Computed values

- FeHF₃(HF₂) (Cc, monoclinic): r2SCAN+U V/N 13 A^3/atom
- Na₈Li₂₅F₃₃ (I4/mmm, tetragonal): r2SCAN+rVV10 net magnetization 0.0 μB/atom
- Rb₂MnCl₅ (Cmcm, orthorhombic): r2SCAN+U density 2.73 g/cm3, decomposition energy ΔEd (compound minus competing phases) 3 meV atom⁻¹
- LaCuMgS₃ (Cmcm, orthorhombic): HSEsol theoretical energy band gap 2.0 eV
- ordered Sr₀.₈Ca₀.₂O (I4/m, tetragonal): HSE heat of formation -2.8 eV per atom
- U₂O₃Cl₄ (C2/m, monoclinic): r2SCAN+rVV10 (remark: the magnetic order is undecided) net magnetization 0.2 μB/atom
- KCoSi₂O₆ (C2/c, monoclinic), spin-restricted: r²SCAN V/N 11 A^3/atom
- L12 Fe₃Ga: r²SCAN shear modulus 62 GPa, Young's modulus E 166 GPa
- LiMn₃O₆ (Pmn2₁, orthorhombic): r2SCAN+U net magnetization 1.0 μB/atom
- MnRuAl (P3m1, trigonal): r²SCAN density 7.54 g/cm3, decomposition energy ΔEd (compound minus competing phases) 9 meV atom⁻¹, cohesive energy per atom 4.88 eV per atom, D(EF) 0.40 per eV per atom
- K2NaSbS3 (Cc), start: r²SCAN: G₀W₀@r2SCAN smallest direct energy gap from single-shot GW with r²SCAN orbitals and eigenvalues 4.42 eV, Eg,dir − Eg (G0W0 on r2SCAN) 0.07 eV
- NaMn₂O₄ (Imma, orthorhombic): r²SCAN net magnetization 0.0 μB/atom
- trirutile Ta₂VO₆: HSE heat of formation -2.9 eV per atom
- Mg2ZrBr6 (P21/m): r2SCAN+rVV10 V/N 26 A^3/atom
- ZrCo₅ (F4̄3m, cubic): GGA-PBE V/N 13 A^3/atom
- KAcFe₂O₆ (Fm3̄m, cubic): r2SCAN+U net magnetization 0.8 μB/atom